{"formula": "In2Al5GaTe3SeS4", "sg": "Cm", "xc": "HSE06+D3", "mixing energy relative to In2Al5GaTe4S4 and In2Al5GaSe4S4 in the Cm structure [meV per atom]": 3.920}